First-principles data

fluorite calcium fluoride, complex of an Y dopant on a Ca site and an O dopant on a F site, defect charge +1, Cs point symmetry by HSE06 at r²SCAN's lattice -> O–Y bond length at the defect 2.293 angstrom
Y/W co-doped tetragonal Hf₀.₅Zr₀.₅O₂ (P42/nmc) with 6.25% Y and 3.12% W on the cation sites, σ = 0, single SQS configuration, Zr₁₅Hf₁₄Y₂WO₆₄ by r²SCAN (remark: not checked against measurements) -> shortest lattice parameter of the pseudocubic cell 5.092 angstrom, pseudocubic lattice parameter b_pc, with a_pc ≤ b_pc ≤ c_pc 5.108 angstrom, length of the longest pseudocubic cell edge 5.217 angstrom